## orthorhombic Ti₂RhIr (space group Cmcm)
DFT-r2SCAN results
average Bader volume per Ti atom: 9.3 Å3
average Bader volume per Rh atom: 19.2 Å3
average Bader volume per Ir atom: 23.2 Å3

## hexagonal Ta₂BAs (space group P6₃/mmc)
DFT-r2SCAN results
bulk modulus: 216 GPa

## tetragonal Sc₅Mg₂Pt₂Ag (space group P4/mbm)
DFT-r2SCAN results
volume per atom: 21.7 A^3/atom

## hexagonal Mg₃CuAl₃Si₂ (space group P6̄2m)
DFT-r2SCAN results
Mg-site Vzz: -0.32 ×10²¹ V/m²
ηQ(Mg): 0.81
absolute value of the nuclear quadrupole coupling constant of magnesium: 1.54 MHz
frequency of the uppermost Mg NQR line: 0.419 MHz
Cu-site Vzz: 1.02 ×10²¹ V/m²
ηQ(Cu): 0.00

## BaMg4Ga (space group Pmma)
DFT-r2SCAN results
volume per atom: 27.3 A^3/atom

## monoclinic MnSe₂Br (space group C2/m)
r²SCAN+rVV10 results
heat of formation: -0.62 eV/atom

## NiC2N4H2 (space group Pnnm)
DFT-r2SCAN results
site-resolved magnetic moment (Ni): 1.60 μB

## tetragonal CaPt₅P (space group P4/mmm)
DFT-r2SCAN results
free-carrier plasma frequency: 4.41 eV
Fermi velocity vF (rms): 6.00 ×10⁵ m/s
figure of merit ρ0λ: 17.1 ×10⁻¹⁶ Ω m²
lowest plasma frequency ωp: 4.10 eV
max. plasma freq.: 4.55 eV
product of resistivity and electron mean free path along the most favourable axis: 16.0 ×10⁻¹⁶ Ω m²